Compound & System & Method & Effective CN of Hf & Mean bond distance of Hf to its bonded neighbours [Å] & Effective CN of O & Mean bond distance of O to its bonded neighbours [Å] \\
\hline
antipolar orthorhombic (Pbca) HfO2 with uncompensated vacancies on 3.12% of the O sites & clamped to the polar phase's (111) plane at +2% biaxial strain, in its own lowest orientation, Hf32O62 cell & r²SCAN+rVV10 & 6.6 & 2.144 & 3.4 & 2.144 \\